First-principles data

Compound & Space group & System & Theory & Remark & Result \\
\hline
NbO₄W & I4₁md, tetragonal & neutral W monovacancy, supercell size: 36 atoms & HSE06 & - & DOS near E_F (about ±0.4 eV) 0.191 states/eV per atom \\
Sc5In3N8 & Pmmm & neutral In vacancy (site 3 of 3), 32-atom cell, from the pure elements & LDA & doubtful: it includes the strain energy of another functional's geometry & formation energy E_f 4.84 eV \\